Computed values

When monoclinic BaVF6 [No. 12] is calculated with r2SCAN+U shifted to the HSE06 gap, the n(0) is 1.61, the electronic dielectric constant is 2.58, the index of refraction n for 589 nm light is 1.62, the Δn (long-wavelength limit) is 0.035, the birefringence at 589 nm is 0.037 and the Vd is 46.
When monoclinic Sb2S3 [No. 12] is calculated with r2SCAN+rVV10 shifted to the HSE06 gap, the n(0) is 3.03, the electronic dielectric constant is 9.20, the index of refraction n for 589 nm light is 3.61, the Δn (long-wavelength limit) is 0.407, the birefringence at 589 nm is 0.567 and the energy at which direct absorption first reaches 1 per micrometre is 1.75 eV. Measurements on Sb2S3 (amorphous) find a refractive index of 2.943 (at 800 nm, ellipsometry). Measurements on Sb2S3 (orthorhombic, Pnma) find an electronic permittivity of 7.2 (in the basal plane). Measurements on Sb2S3 (stibnite, Pnma) find a size of the birefringence of 0.22 (single crystal, at 656 nm, difference of two measured principal indices).
When monoclinic LuInI6 [No. 5] is calculated with r2SCAN+rVV10 shifted to the HSE06 gap, the n(0) is 2.21, the electronic dielectric constant is 4.89, the index of refraction n for 589 nm light is 2.38, the Δn (long-wavelength limit) is 0.060, the birefringence at 589 nm is 0.110 and the energy at which direct absorption first reaches 1 per micrometre is 2.60 eV.
We ran r2SCAN shifted to the HSE06 gap on triclinic Ag2S2O7 [No. 2] and found that its n(0) is 1.72, its electronic dielectric constant is 2.94, its index of refraction n for 589 nm light is 1.73, its Δn (long-wavelength limit) is 0.014, its birefringence at 589 nm is 0.014 and its Vd is 60.
We ran r2SCAN+U+rVV10 shifted to the HSE06 gap on MnSn5Br12 [C2/m] and found that its n(0) is 2.27, its electronic dielectric constant is 5.17, its index of refraction n for 589 nm light is 2.41, its Δn (long-wavelength limit) is 0.091, its birefringence at 589 nm is 0.104 and its Vd is 12.
We ran r2SCAN shifted to the HSE06 gap on orthorhombic SrMgSi [No. 62] and found that its n(0) is 3.97, its electronic dielectric constant is 15.8, its index of refraction n for 589 nm light is 4.40, its Δn (long-wavelength limit) is 0.294, its birefringence at 589 nm is 0.386 and its energy at which direct absorption first reaches 1 per micrometre is 0.59 eV.
We ran r2SCAN shifted to the HSE06 gap on triclinic Na8CmO6 [No. 2] and found that its n(0) is 1.87, its electronic dielectric constant is 3.49, its index of refraction n for 589 nm light is 1.46, its Δn (long-wavelength limit) is 0.177, its birefringence at 589 nm is 0.372 and its energy at which direct absorption first reaches 1 per micrometre is 1.60 eV.
We ran r2SCAN shifted to the HSE06 gap on rhombohedral BiGa3(BO3)4 [No. 155] and found that its n(0) is 1.89, its electronic dielectric constant is 3.58, its index of refraction n for 589 nm light is 1.92, its Δn (long-wavelength limit) is 0.074, its birefringence at 589 nm is 0.079 and its Vd is 43.
When monoclinic Tl3MoBr7 [No. 8] is calculated with r2SCAN+U+rVV10 shifted to the HSE06 gap, the n(0) is 3.59, the electronic dielectric constant is 12.9, the index of refraction n for 589 nm light is 2.00, the Δn (long-wavelength limit) is 2.532, the birefringence at 589 nm is 0.369 and the energy at which direct absorption first reaches 1 per micrometre is 0.29 eV.
We ran r2SCAN shifted to the HSE06 gap on CaNiIO6 [P312] and found that its n(0) is 2.03, its electronic dielectric constant is 4.12, its index of refraction n for 589 nm light is 2.18, its Δn (long-wavelength limit) is 0.283, its birefringence at 589 nm is 0.430 and its energy at which direct absorption first reaches 1 per micrometre is 2.31 eV.
When NaBaZr2F11 [I41/a] is calculated with r2SCAN shifted to the HSE06 gap, the n(0) is 1.55, the electronic dielectric constant is 2.39, the index of refraction n for 589 nm light is 1.56, the Δn (long-wavelength limit) is 0.015, the birefringence at 589 nm is 0.016 and the Vd is 83.
When 2H-VS2 is calculated with r2SCAN+rVV10 shifted to the HSE06 gap, the n(0) is 3.86, the electronic dielectric constant is 14.9, the index of refraction n for 589 nm light is 4.01, the Δn (long-wavelength limit) is 0.695, the birefringence at 589 nm is 0.205 and the energy at which direct absorption first reaches 1 per micrometre is 0.88 eV.
When orthorhombic TlPdPaS3 [No. 63] is calculated with r2SCAN+rVV10 shifted to the HSE06 gap, the n(0) is 3.14, the electronic dielectric constant is 9.85, the index of refraction n for 589 nm light is 3.59, the Δn (long-wavelength limit) is 0.412, the birefringence at 589 nm is 0.863 and the energy at which direct absorption first reaches 1 per micrometre is 1.65 eV.
We ran r2SCAN+rVV10 shifted to the HSE06 gap on tetragonal Rb4VTe4 [No. 137] and found that its n(0) is 2.12, its electronic dielectric constant is 4.50, its index of refraction n for 589 nm light is 2.69, its Δn (long-wavelength limit) is 0.005, its birefringence at 589 nm is 0.446 and its energy at which direct absorption first reaches 1 per micrometre is 1.61 eV.
We ran r2SCAN+U shifted to the HSE06 gap on monoclinic Ca2W3O8 [No. 8] and found that its n(0) is 2.48, its electronic dielectric constant is 6.17, its index of refraction n for 589 nm light is 2.77, its Δn (long-wavelength limit) is 0.609, its birefringence at 589 nm is 0.907 and its energy at which direct absorption first reaches 1 per micrometre is 2.31 eV.
When monoclinic Cs5AcO4 [No. 12] is calculated with r2SCAN+rVV10 shifted to the HSE06 gap, the n(0) is 1.97, the electronic dielectric constant is 3.89, the index of refraction n for 589 nm light is 2.07, the Δn (long-wavelength limit) is 0.102, the birefringence at 589 nm is 0.139 and the energy at which direct absorption first reaches 1 per micrometre is 3.01 eV.